Simulation summary

According to r²SCAN+rVV10, RaCu2Te2 (space group Pnma) has a mean atomic volume of 26 Å³ per atom.
According to r2SCAN, SnPtSi (space group F-43m) has a mean atomic volume of 20 Å³ per atom.
At the r2SCAN level, Ir4TiHfSc2 (space group I4/mmm) shows a mean atomic volume of 16 Å³ per atom.
According to r2SCAN, Hf4BN3 (space group Pm-3m) has a mean atomic volume of 12 Å³ per atom.